Simulation summary

gaseous P(SiH3)3 | PBE0-D3(BJ) | P-Si bond length (central atom to ligand): 2.247 Å | central P atomic charge from intrinsic atomic orbitals: -0.34 e | q_Bader(P), central atom: -1.70 e